NiCu4, (001) film, about 11 Å thick ({311} on the underlying cubic axes) | PBEsol | D(E) averaged from about 0.2 eV below to about 0.2 eV above EF 0.513 states/eV per atom
ordered In0.5Al0.5N [Pmn2_1] | HSE03 | computed VBM–CBM gap 1.99 eV [expt.: In0.5Al0.5N (alloy, wurtzite, P63mc): optical gap = 2.56 eV (film, sputtered on sapphire, degenerate n-type 10^20-10^21 cm-3, Burstein-Moss shifted)]